First-principles data

crystal	space group	functional	lowest optical phonon frequency at Γ (imaginary shown as negative) [cm^-1]
rhombohedral ordered Ge1.5Si1.5N4	R3, no. 146	SevenNet-l3i5 (machine-learned potential)	162.8